Simulation summary

formula  space group  theory  G_H [GPa]  Hill-averaged Young's modulus [GPa]  stiffness matrix element C11 [GPa]  stiffness matrix element C12 [GPa]  stiffness matrix element C13 [GPa]  stiffness matrix element C33 [GPa]
RuCuZn2  P4/mmm  PET-OMAD-S (machine-learned potential)  75.91  197.9  261.9  89.77  148.2  217.7